Simulation summary

Hg2NpO4 (P-1) by HSE06 => computed direct gap Eg^dir 2.08 eV
NbMn2Ga5 (I4/mmm) by r²SCAN => real part of the dielectric function at 633 nm 4.3, imaginary part of the dielectric function at 633 nm 26
Ca2Au3ZnAl4 (P-4m2) by r²SCAN => maximum ρλ over the transport axes 20.0 ×10⁻¹⁶ Ω m²
Ba4GaAs4 (P42/nmc) by r2SCAN+rVV10 => barium 5d density of states at the Fermi energy per eV per barium atom 0.23, gallium 4s density of states at the Fermi energy per eV per gallium atom 0.001, gallium 4p density of states at the Fermi energy per eV per gallium atom 0.010, arsenic 4s density of states at the Fermi energy per eV per arsenic atom 0.007, arsenic 4p density of states at the Fermi energy per eV per arsenic atom 1.39
RbLi2(NH2)3 (Cmcm) by r2SCAN+rVV10 => splitting of the top two valence bands 0.17 eV
Sc7Cl10 (C2/m) by r²SCAN => Sc–Cl nearest-neighbor distance 2.44 Å
La2Ni3Rh (R-3m) by r²SCAN => unscreened intraband plasma energy 3.52 eV, minimum unscreened ħω_p over polarizations 3.40 eV, lowest plasmon energy ħω_pl 10.87 eV, solar absorptance αs (opaque) 41 %, luminous transmittance of a 10 nm thick film 21 %, hyperbolic bandwidth 0.00 eV
Sn4As2P (I-42m) by r2SCAN+rVV10 => elastic stiffness C11 49.4 GPa, elastic stiffness C12 28.8 GPa, elastic stiffness C13 42.2 GPa, elastic stiffness C33 60.4 GPa, elastic stiffness C44 3.2 GPa, elastic stiffness C66 14.9 GPa
BiSc5Se4 (Immm) by r²SCAN => number of electrons in occupied 6s states per Bi atom 1.6, EF-referenced center of mass of the occupied Bi 6s partial DOS -11.87 eV, number of electrons in occupied 6p states per Bi atom 4.0, EF-referenced center of mass of the occupied Bi 6p partial DOS -3.14 eV, number of electrons in occupied 3d states per Sc atom 1.9, EF-referenced center of mass of the occupied Sc 3d partial DOS -3.09 eV
FeRh2Ir (I4/mmm) by r²SCAN => magnetic moment 0.00 μB/atom
Sc3ZrSb4 (Cmmm) by r2SCAN+rVV10 => imaginary part of the dielectric constant due to interband transitions at 3 eV 14, imaginary part of the dielectric constant due to interband transitions at 5 eV 7.8
Bi12NbO20 (I23) by r²SCAN => Bader volume averaged over Bi sites 20.5 Å3, Bader volume averaged over Nb sites 10.9 Å3, Bader volume averaged over O sites 14.6 Å3
C5H5AgClN3O3 (P21212) by r2SCAN+rVV10 => N–H nearest-neighbor distance 1.02 Å, C–H nearest-neighbor distance 1.08 Å, O–N nearest-neighbor distance 1.25 Å, C–N nearest-neighbor distance 1.32 Å, C–Cl nearest-neighbor distance 1.73 Å, Ag–N nearest-neighbor distance 2.25 Å
KGdTe2 (R-3m) by r2SCAN+rVV10 => average gadolinium spin moment with its induced spin polarisation included 7 μB
TlPuTiCl6 (C2/c) by r2SCAN+U+rVV10 shifted to the HSE06 gap => long-wavelength limit of the optical refractive index n∞ 1.93, ε_inf 3.71, index of refraction n for 589 nm light 1.58, long-wavelength refractive-index anisotropy 0.235, birefringence at a wavelength of 589 nm 0.739, optical absorption edge at 1 μm⁻¹ (direct transitions only) 1.66 eV
La2NiIr4P3 (P-4m2) by r²SCAN => number of electrons in occupied 5d states per Ir atom 7.9, EF-referenced center of mass of the occupied Ir 5d partial DOS -3.58 eV, number of electrons in occupied 3p states per P atom 3.5, EF-referenced center of mass of the occupied P 3p partial DOS -5.28 eV